DFT results

hydroxyl-terminated monoclinic-phase ZrO2(-111) carrying 4.5 bridging OH groups per nm², etch step *Zr + *OH + HF(g) + H2O(g) → *Zr-F + H2O(g) + H2O(g) (HF turning OH into H2O, with H2O as the proton's relay), surface unit cell of 1.33 nm² / RPBE//r2SCAN+rVV10 (remark: not checked against measurements) / co-adsorption energy of both molecules before reaction (negative if bound): -1.04 eV / reaction energy (from the separated reactants to the separated products): -0.70 eV / reaction energy (from the separated reactants to the adsorbed products, before desorption): -1.61 eV / desorption energy of both gaseous products: 0.91 eV